DFT results

the gas-phase dissociative ionization e⁻ + InFI → InI + F⁺ + 2 e⁻ by B2GP-PLYP-D3(BJ)//ωB97X-D3(BJ) (remark: not checked against measurements) => 0 K thermochemical threshold energy 20.15 eV
Ga substituting for one Co atom at a depth of 4.1 Å in Al/Co-terminated CoAl(110) by rev-vdW-DF2 => Ga height above the topmost atoms of the clean surface -4.06 angstrom, displacement Δr of Ga from its nominal lattice site 0.08 angstrom, shortest d(Ga–Al) 2.54 angstrom, shortest d(Ga–Co) 2.76 angstrom, Bader charge on Ga -1.00 e, largest shift in a host atom's position 0.17 angstrom
HfO4Si (space group I41/amd), defect pair of H in an interstitial position and an O vacancy (H(i)–V(O)), charge -2, spin 1/2, about C1 symmetry, nucleus: Hf with 1 H at 2.02 Å and 7 O at 2.09 to 2.33 Å, 3.13 Å from the atom with the most spin by r2SCAN on HSE06 geometries (remark: hardly checked against measurements for such a metal; the orbital term is left out, and may be large; the isotropic part lacks core polarization) => isotropic component of the ¹⁷⁷Hf hyperfine tensor 69.0 MHz, axial part (A∥ − A_iso)/2 of the ¹⁷⁷Hf hyperfine tensor 7.17 MHz
grain boundary diffusion of Si along the Σ5 (210)[001] symmetric tilt grain boundary in fcc Cu by RPBE (remark: the same calculation in r2SCAN missed its lab check) => Arrhenius activation energy for diffusion along [001], including any point-defect formation term 0.74 eV, Arrhenius activation energy for diffusion along [1-20], including any point-defect formation term 0.94 eV, minimum activation energy over directions, referenced to bulk diffusion -0.82 eV, activation energy in the easiest direction minus the bulk value, plus the segregation energy -1.17 eV
gaseous ZnEtF, name: ethylfluorozinc by PBE0-D3(BJ)//ωB97X-D3(BJ) (remark: not checked against measurements; the ion is at best metastable; a dipole-bound anion wouldn't show in this basis) => electron affinity (adiabatic) 0.03 eV
antipolar orthorhombic (Pbca) Hf0.5Zr0.5O2 with Ti on 3.12% of the cation sites, stress-free, one quasi-random Zr16Hf15TiO64 cell by DFT-r2SCAN (remark: not checked against measurements) => shortest pseudocubic lattice parameter 5.016 angstrom, intermediate pseudo-cubic cell parameter 5.073 angstrom, longest pseudocubic axis 5.242 angstrom
arsenic substituting for a single rhodium atom 0.5 Å beneath the silicon-terminated (011) surface of RhSi in the MnP structure, unit cell with b < a < c, As leaves the site during geometry optimization by BEEF-vdW on rescaled rev-vdW-DF2 geometries (remark: the same calculation in rev-vdW-DF2 missed its lab check on pure metals; metastable, as the impurity lies lower away from the site; reference state: a whole plane shifted sideways, so it may depend on the slab's size) => energy of the impurity at this site relative to the same kind of site 3.3 Å deep (negative means more stable here) -1.43 eV
amorphous Hf2Si2O5N2, reaction Si-N + NH3 → Si-NH2 + H-N of one molecule with one Si-N bond, at one 1.7 Å bond picked as typical, with the attacked Si bonded to 2 O and 2 N, and the leaving N to 3 Si at angles of 122° and 123° to the bond, in the product by r2SCAN+rVV10 (remark: a learned potential made the glass; other bonds change too; the attacked bond doesn't fully break) => atoms-in-molecules (AIM) charge on the Si undergoing attack 3.14 e, AIM charge on the departing nitrogen atom -2.04 e, Bader charge on the N atom of the molecule -1.54 e, transferred-H Bader charge 0.48 e
OH-terminated m-ZrO2(-111) (4.5 bridging OH nm⁻²), surface Zr atom (bonded to 6 O, and to O of the adsorbate; 1.6 Å below the adsorbate-free surface's top heavy atom; one of 2 alike) beside intact adsorbed hexafluoroacetylacetone (enol), adsorption density 0.75 nm⁻² by PBEsol ΔSCF on r2SCAN+rVV10 geometries (remark: its lab check passed, but had no case like this; at best metastable, as a reacted form is lower; a bond of the surface opens; less sure for a transition metal in a compound) => Zr 3d5/2 BE shift from the substrate signal -0.18 eV
B(OH)2⁺ formation from an isolated B2(OH)4 molecule (e⁻ + B2(OH)4 → B(OH)2 + B(OH)2⁺ + 2e⁻), parent molecule: tetrahydroxydiboron by r2SCAN-D4//ωB97X-D3(BJ) (remark: not checked against measurements) => 0 K thermochemical threshold energy 10.93 eV
single Cu adatom on the Cu/W(110) surface alloy with 25% Cu in the top layer by r2SCAN+rVV10 (remark: the added element's arrangement is assumed) => nearest-neighbor Cu distance at the lowest-energy site 2.33 angstrom, adatom z coordinate at its ground-state site, with the clean surface's topmost atom at z = 0 1.66 angstrom, net atomic charge from Bader analysis at the most stable site -0.22 e, magnitude of the Hirshfeld atomic spin population N↑ − N↓ of the adatom at the minimum-energy site 0.00 μ_B
elementary step AlBr2Cl* + * → AlBrCl* + Br* on Al3Ti(110) with Al termination by RPBE//rev-vdW-DF2 => activation energy from the adsorbed reactant 0.14 eV, TS energy vs. gas-phase reactant -1.12 eV
p(2×2) asymmetric-dimer reconstruction of clean Si(100), F atom (in C4F6, which has no bond to the surface; bonded to C; F-C 1.30 Å; one of 2 alike) of reacted octafluorocyclobutane (split into C4F6 (with no bond to the surface) and 2 × F (on Si)), adsorption density 0.85 nm⁻² by r2SCAN on r2SCAN+rVV10 geometries (remark: other products may be lower; less sure, as electrons probably drifted into a level that the hole pulls down) => net Bader charge of the core-ionized fluorine atom, core-hole charge included 0.07 e, change in adsorbate Bader electron population from the ground state to the core-hole state (overestimates electron transfer) 0.11
perovskite BaTiO3 with 1 Al_Ti and 1 Ta_Ti substitutions in 8 formula units, lowest-energy config. found, zero-stress cell, s.g. Cm, pc axes a ≤ b ≤ c, monodomain, const. strain, 0 K by DFT (LDA) (remark: the same calculation in r2SCAN+rVV10 missed its lab check; seems to include a switch that may be irreversible; the cell is polar, so this may be a frozen ferroelectric's response) => large-signal permittivity along c over ±1 MV/cm 160, ΔP_c at 1 MV/cm (E ∥ c, stiffer sense) 5.74 μC cm⁻², W_st at 1 MV/cm (along c, stiffer sense) 2.63 J/cm³, electric polarisation induced by a 1 MV/cm field in the more polarisable sense of the c axis 22.39 μC cm⁻², energy stored per unit volume at 1 MV/cm with the field along c in the more easily polarised sense 3.07 J/cm³
4H-CSi, defect pair of the C self-interstitial and a B substitutional on Si (C(i)–B(Si)), 4H polytype, charge 0, Cs symmetry, local vibrational mode: the 3rd highest of 5 by HSE06 at r2SCAN's lattice => mode frequency (harmonic) 1074 1/cm
bare, unpassivated NiSi(010) (space group No. 62, Pnma setting, b shortest), surface Si atom (bonded to 4 Ni and Si, and to Cl of the adsorbate; 0.1 Å above the adsorbate-free surface's top heavy atom) beside reacted SiMe3Cl (split into C3H9Si (on Si) and Cl (on Si)), adsorption density 0.89 nm⁻² by r2SCAN ΔSCF on r2SCAN+rVV10 geometries (remark: its lab check passed, but had no case like this; the thin slab distorts; the surface is metastable, as it has a lower form; other products may be lower) => Fermi-referenced Si 2p3/2 XPS binding energy calibrated to a single measured peak 99.86 eV, Si 2p3/2 BE shift from the substrate signal 0.29 eV, initial-state contribution to the substrate-referenced silicon 2p3/2 binding-energy shift 0.20 eV, core-hole screening contribution to the Si 2p3/2 BE shift relative to the substrate signal 0.09 eV